Calculated properties

RPBE predicts that a single adatom of Mo on the Ir(111) substrate capped with one pseudomorphic Cu layer (remark: not checked against measurements; the adatom is metastable, as it's lower once it enters or rearranges the surface; it may sink or react before it hops; it's partly embedded in the top layer; the added element's arrangement is assumed) has a hopping diffusion barrier in the easiest direction of 0.857 eV and a barrier for exchange with a surface atom of 0.060 eV.
GGA-PBEsol predicts that LuZn2 intermetallic (Imma, No. 74) (structure optimized with r2SCAN, axes chosen so that c > b > a) has a ballistic conductance per area (across the (111) plane) of 0.605 ×10¹⁵ S/m².